We ran r²SCAN+rVV10 on Ga2Se3 (R3m) and found that its density is 5.34 g/cm³ and its energy above competing phases is 77 meV/atom.
We ran r²SCAN+rVV10 on half-Heusler YNiBi (F4̄3m, No. 216) and found that its density is 8.95 g/cm³, its energy above competing phases is -6 meV/atom and its cohesive energy is 4.70 eV/atom.
When NaRhF₄ (Cmmm, No. 65) is calculated with HSE06, the computed band gap is 3.36 eV.
We ran r²SCAN+rVV10 on Lu₂Ir₂Si (Immm, No. 71) and found that its net moment is 0.00 μB/atom.
We ran an independent-particle absorption spectrum (r²SCAN+rVV10, shifted to HSE06's gap) on LiIn3Br6 (Fm-3m) and found that its electronic permittivity by independent particles is 4.49, its long-wave birefringence by independent particles is 0.000, its long-wave refractive index by independent particles is 2.12, its Abbe number is 15.5, its spread of the onset of absorption between polarisations is 0.00 eV and its computed height of the onset of absorption above the band gap is 0.82 eV.
When BaTh₃P₄ (Pm3̄m, No. 221) is calculated with GGA-PBEsol, the volume is 26.0 Å³/atom.
When AgI (silver(I) iodide) (Pc, No. 7) is calculated with r²SCAN+D4 (remark: or more), the hole mass in the heaviest direction is 50 mₑ.
When NaSbO₂ (sodium metaantimonite) (C2/c, No. 15) is calculated with r²SCAN, the mean electron mass is 0.42 m_e.
When MgZn₂As₂ (P3̄m1, No. 164) is calculated with r²SCAN+rVV10, the density is 5.39 g/cm³, the energy above competing phases is -29 meV/atom and the cohesive energy is 2.69 eV/atom.
When Li₃Al₃(BO₃)₄ (I4̄3d, No. 220) is calculated with GGA-PBEsol, the energy of formation is -2.62 eV/atom.
When BaPd2Sb2 (P4/nmm) is calculated with r²SCAN, for the best-conducting or the mean polarisation, the energy of the lowest plasmon for the best-conducting or the mean polarisation is 12.67 eV.
When MoTeO₆ (R3̄, No. 148) is calculated with a learned potential, harmonic, on a structure that the potential relaxed and DFT didn't, the lowest optical phonon at Γ (negative if imaginary) by a learned potential is 123 cm⁻¹, the highest phonon at Γ without the LO shift by a learned potential is 954 cm⁻¹, the lowest phonon among the waves that double the cell (negative if imaginary) by a learned potential is 54 cm⁻¹, the most imaginary phonon (negative, or 0 if there is none) by a learned potential is 0 cm⁻¹, the top of the phonon spectrum by a learned potential is 964 cm⁻¹ and the mean phonon frequency by a learned potential is 408 cm⁻¹.
When NbCl₂F₂ (Immm, No. 71) is calculated with r²SCAN+D4, the volume is 19.6 Å³/atom.
When Tl3NbMo2S6 (P-62m) is calculated with vdW-DF3-opt2, the energy of formation is -0.83 eV/atom.
We ran phonons alone in r²SCAN, at 300 K on BaGa3Sn (I4mm) and found that its mean free path of electrons at 300 K in r2SCAN is 11.2 nm.
We ran anisotropic Eliashberg theory in PBEsol on Ba₂Au (R3̄m, No. 166) and found that its superconducting temperature by anisotropic Eliashberg theory is 0.0 K.